DFT results

Formula	System	Method	Remark	Result
In-Ga-Zn oxide (amorphous, 2:1:2 metal atomic ratio)	Ga atom (bonded to 4 O; to 5 O without the defect; 2.93 Å from the defect) at interstitial H (charge +1; as a hydroxyl; nearest metals In at 2.5 Å, Ga at 2.7 Å, In at 2.7 Å, In at 2.9 Å and Ga at 2.9 Å)	HSE06 on r2SCAN geometries	such values missed their lab check; a learned potential made the glass	⁷¹Ga quadrupole coupling C_Q (eQV_zz/h) -24.0 MHz
InGaZnO4 (amorphous, quench rate = 270 K/ps)	Ga atom (bonded to 4 O; 3.07 Å from the defect) at an O vacancy holding two H (charge 0; as two H on metals; the missing O was bonded to 1 In, 1 Ga and 2 Zn; nearest metals Ga at 1.8 Å, Zn at 2.0 Å, In at 2.2 Å, Zn at 2.3 Å and In at 3.6 Å)	LAK on r2SCAN geometries	such values missed their lab check; a learned potential made the glass; the sign means little, as η is near 1	⁷¹Ga quadrupole coupling C_Q (eQV_zz/h) 12.9 MHz
Ga2O3 in the amorphous state	Ga atom (with a share of the trapped electrons; neighbours O at 1.92, 1.98, 2.00 and 2.05 Å; nearest metal Ga at 2.63 Å; 1.58 Å from the defect) at an O vacancy (charge 0; the missing O was bonded to 3 Ga; nearest metals Ga at 1.5 Å, Ga at 1.6 Å, Ga at 2.5 Å, Ga at 3.3 Å and Ga at 3.3 Å)	HSE06 on r2SCAN geometries	such values missed their lab check; a learned potential made the glass	⁷¹Ga quadrupole coupling C_Q (eQV_zz/h) -14.4 MHz; asymmetry parameter η of the electric field gradient tensor 0.70
amorphous In-Ga oxide (In:Ga = 2:1)	Ga atom (bonded to 4 O at 1.83 to 1.90 Å), defect-free, quenched sample 1	HSE06 on r2SCAN geometries	such values missed their lab check; a learned potential made the glass	⁷¹Ga quadrupole coupling C_Q (eQV_zz/h) -16.4 MHz
amorphous indium-gallium oxide (1:1 In:Ga)	Ga atom (bonded to 4 O; 3.84 Å from the defect) at an O vacancy (charge 0; the missing O was bonded to 1 In and 2 Ga; nearest metals Ga at 1.7 Å, Ga at 1.7 Å, In at 2.5 Å, In at 2.9 Å and Ga at 3.2 Å)	LAK on r2SCAN geometries	such values missed their lab check; a learned potential made the glass	⁷¹Ga quadrupole coupling C_Q (eQV_zz/h) -8.7 MHz
In-Ga-Zn oxide (amorphous, 1:1:4 metal atomic ratio)	Ga atom (with a share of the trapped electrons; neighbours O at 1.83, 1.90 and 1.95 Å; nearest metal Zn at 2.44 Å; 2.75 Å from the defect) at an O vacancy holding one H (charge -1; as H on metal; the missing O was bonded to 2 Ga and 1 Zn; nearest metals Ga at 1.8 Å, Zn at 1.9 Å, Ga at 2.7 Å, Ga at 3.1 Å and Ga at 3.4 Å)	HSE06 on r2SCAN geometries	such values missed their lab check; a learned potential made the glass; it may ionize in a larger cell; metals trap two of the electrons, and in HSE06 such forms are almost never as stable as charge +1	⁷¹Ga quadrupole coupling C_Q (eQV_zz/h) -19.7 MHz; asymmetry parameter η of the electric field gradient tensor 0.53
In-Ga-Zn oxide (amorphous, 2:3:1 metal atomic ratio)	Ga atom (with a share of the trapped electrons; neighbours O at 1.83, 1.87 and 1.90 Å; nearest metal Ga at 2.59 Å; 1.48 Å from the defect) at an O vacancy (charge 0; the missing O was bonded to 1 In and 2 Ga; nearest metals Ga at 1.5 Å, Ga at 1.5 Å, In at 2.3 Å, Ga at 2.7 Å and Ga at 3.5 Å)	r²SCAN	such values missed their lab check; a learned potential made the glass	⁷¹Ga quadrupole coupling C_Q (eQV_zz/h) -5.4 MHz; asymmetry parameter η of the electric field gradient tensor 0.73
In-Ga-Zn oxide (amorphous, 4:2:3 metal atomic ratio)	Ga atom (bonded to 5 O; 2.95 Å from the defect) at an O vacancy holding two H (charge 0; as two H on metals; the missing O was bonded to 3 In and 1 Zn; nearest metals Zn at 2.1 Å, In at 2.2 Å, In at 2.3 Å, In at 2.5 Å and Zn at 3.1 Å)	HSE06 on r2SCAN geometries	such values missed their lab check; a learned potential made the glass	⁷¹Ga quadrupole coupling C_Q (eQV_zz/h) 13.5 MHz